crystal  space group  system  method  result
Sc2SbTe(11-20) slab  R-3m  4.1 Å thin film  DFT (r2SCAN)  nearest-neighbor distance averaged over all atoms 2.800 Å; film thickness measured between the outermost atomic centers 2.738 Å; minimum interatomic distance 2.794 Å
Hg2Zn3S4Se  I-4m2  (100) surface, 5.9 Å film  hybrid DFT (HSE06)  nearest-neighbor distance averaged over all atoms 2.372 Å; film thickness measured between the outermost atomic centers 4.365 Å; minimum interatomic distance 2.298 Å
Sc3Rh2  -  (0001) film, ~11 Å thick, outermost Sc replaced by Zr  DFT (PBEsol)  nearest-neighbor distance averaged over all atoms 2.679 Å; geometric thickness (center to center of the outermost atoms) 9.091 Å; distance from a substituted site to the nearest host atom in the film 2.602 Å
Mg2CuInS4(100) slab  I-42m  8.4 Å thin film  hybrid DFT (HSE06)  nearest-neighbor distance averaged over all atoms 2.386 Å; film thickness measured between the outermost atomic centers 8.262 Å; minimum interatomic distance 2.132 Å
InSn2Te4(110) slab  I-42d  7.4 Å thin film  DFT (PBEsol)  nearest-neighbor distance averaged over all atoms 2.896 Å; film thickness measured between the outermost atomic centers 5.599 Å; minimum interatomic distance 2.863 Å
MoPt5Cu4(101) slab  P4/mmm  8.2 Å thin film  DFT (r2SCAN)  nearest-neighbor distance averaged over all atoms 2.532 Å; film thickness measured between the outermost atomic centers 8.131 Å; minimum interatomic distance 2.395 Å
MgSc3Ir2  -  (110) film, about 9 Å thick (on the ordered crystal's own axes), with Ni for the outermost Ir  DFT (PBEsol)  nearest-neighbor distance averaged over all atoms 2.666 Å; geometric thickness (center to center of the outermost atoms) 6.769 Å; distance from a substituted site to the nearest host atom in the film 2.513 Å
MgCuAs  P63mc  (10-10) surface, 7.1 Å film  DFT (r2SCAN)  nearest-neighbor distance averaged over all atoms 2.459 Å; film thickness measured between the outermost atomic centers 5.912 Å; minimum interatomic distance 2.297 Å
CsPo(11-20) slab  P6_3/mmc  6.2 Å thin film  DFT (r2SCAN)  nearest-neighbor distance averaged over all atoms 3.504 Å; film thickness measured between the outermost atomic centers 4.126 Å; minimum interatomic distance 3.223 Å
Ca2AgIn  Fm-3m  (110) surface, 7.9 Å film  DFT (PBEsol)  nearest-neighbor distance averaged over all atoms 3.140 Å; film thickness measured between the outermost atomic centers 5.320 Å; minimum interatomic distance 2.982 Å
Zr4GaPN2  P-6m2  (11-20) surface, 5.0 Å film  DFT (r2SCAN)  nearest-neighbor distance averaged over all atoms 2.288 Å; film thickness measured between the outermost atomic centers 4.011 Å; minimum interatomic distance 2.101 Å
BaSrNCl(11-20) slab  R3m  11.8 Å thin film  hybrid DFT (HSE06)  nearest-neighbor distance averaged over all atoms 2.603 Å; film thickness measured between the outermost atomic centers 10.39 Å; minimum interatomic distance 2.397 Å
Nb4CrSi3  -  (101) film, ~9 Å thick, outermost Nb replaced by Hf  DFT (PBEsol)  nearest-neighbor distance averaged over all atoms 2.496 Å; geometric thickness (center to center of the outermost atoms) 7.947 Å; distance from a substituted site to the nearest host atom in the film 2.638 Å
CoPt3(110) slab  Pmmm  4.4 Å thin film  DFT (r2SCAN)  nearest-neighbor distance averaged over all atoms 2.637 Å; film thickness measured between the outermost atomic centers 2.340 Å; minimum interatomic distance 2.613 Å
In8Sn3  C2/m  (100) surface, 10.2 Å film  DFT (r2SCAN)  nearest-neighbor distance averaged over all atoms 3.107 Å; film thickness measured between the outermost atomic centers 9.433 Å; minimum interatomic distance 3.035 Å
NpS  Fm-3m  (001) surface, 5.4 Å film  DFT (PBEsol)  nearest-neighbor distance averaged over all atoms 2.725 Å; film thickness measured between the outermost atomic centers 3.130 Å; minimum interatomic distance 2.725 Å
W3Cr2(001) slab  P4/mmm  7.6 Å thin film  DFT (r2SCAN)  nearest-neighbor distance averaged over all atoms 2.556 Å; film thickness measured between the outermost atomic centers 5.703 Å; minimum interatomic distance 2.537 Å
MgY2Au(110) slab  P4/mmm  7.8 Å thin film  DFT (r2SCAN)  nearest-neighbor distance averaged over all atoms 3.072 Å; film thickness measured between the outermost atomic centers 5.306 Å; minimum interatomic distance 2.950 Å
Au3Sb2(010) slab  Pbam  4.2 Å thin film  DFT (r2SCAN)  nearest-neighbor distance averaged over all atoms 2.609 Å; film thickness measured between the outermost atomic centers 2.554 Å; minimum interatomic distance 2.598 Å
Sc3C(11-20) slab  R-3m  6.5 Å thin film  DFT (r2SCAN)  nearest-neighbor distance averaged over all atoms 2.353 Å; film thickness measured between the outermost atomic centers 4.943 Å; minimum interatomic distance 2.095 Å
YbCeSe3(110) slab  Cmcm  15.2 Å thin film  DFT (PBEsol)  nearest-neighbor distance averaged over all atoms 2.777 Å; film thickness measured between the outermost atomic centers 14.07 Å; minimum interatomic distance 2.725 Å
TaWS3Se  Cm  sheet, 3 layers  r²SCAN+D3(BJ)  nearest-neighbor distance averaged over all atoms 2.442 Å; geometric thickness (center to center of the outermost atoms) 15.65 Å; mean interlayer distance 6.195 Å
Ti2Nb5Mo(100) slab  I4/mmm  9.1 Å thin film  DFT (r2SCAN)  nearest-neighbor distance averaged over all atoms 2.703 Å; film thickness measured between the outermost atomic centers 6.894 Å; minimum interatomic distance 2.658 Å
Hf5MoRu4(110) slab  P4/mmm  4.5 Å thin film  DFT (r2SCAN)  nearest-neighbor distance averaged over all atoms 2.616 Å; film thickness measured between the outermost atomic centers 2.395 Å; minimum interatomic distance 2.602 Å
Ge4SeSTe2  -  sheet  DFT (PBEsol)  nearest-neighbor distance averaged over all atoms 2.535 Å; geometric thickness (center to center of the outermost atoms) 2.909 Å; lattice parameter a 8.378 Å; unit-cell parameter b 16.07 Å; mean Se–neighbor distance (3 nearest neighbors) 2.640 Å; mean S–neighbor distance (3 nearest neighbors) 2.470 Å
Sc2Pt4AlGe(010) slab  Amm2  5.3 Å thin film  DFT (r2SCAN)  nearest-neighbor distance averaged over all atoms 2.576 Å; film thickness measured between the outermost atomic centers 3.997 Å; minimum interatomic distance 2.468 Å
TiNiSi2  -  (100) film, thickness: approx. 11 Å, indexing: ordered cell, substitution: Ta for outermost Ti  DFT (PBEsol)  nearest-neighbor distance averaged over all atoms 2.400 Å; geometric thickness (center to center of the outermost atoms) 9.205 Å; distance from a substituted site to the nearest host atom in the film 2.547 Å
Au8In2Ge(001) slab  Immm  17.7 Å thin film  DFT (r2SCAN)  nearest-neighbor distance averaged over all atoms 2.790 Å; film thickness measured between the outermost atomic centers 15.96 Å; minimum interatomic distance 2.626 Å
Au2Zn3(11-20) slab  P-3m1  8.6 Å thin film  DFT (r2SCAN)  nearest-neighbor distance averaged over all atoms 2.574 Å; film thickness measured between the outermost atomic centers 6.750 Å; minimum interatomic distance 2.543 Å
ScAsTe(100) slab  P4/nmm  3.9 Å thin film  DFT (r2SCAN)  nearest-neighbor distance averaged over all atoms 2.740 Å; film thickness measured between the outermost atomic centers 3.461 Å; minimum interatomic distance 2.580 Å
Ta4WRu  -  (110) film, ~9 Å thick, outermost Ru replaced by Co  DFT (PBEsol)  nearest-neighbor distance averaged over all atoms 2.633 Å; geometric thickness (center to center of the outermost atoms) 6.703 Å; distance from a substituted site to the nearest host atom in the film 2.459 Å
Mn2GaGe(110) slab  I4mm  5.7 Å thin film  DFT (r2SCAN)  nearest-neighbor distance averaged over all atoms 2.520 Å; film thickness measured between the outermost atomic centers 4.439 Å; minimum interatomic distance 2.409 Å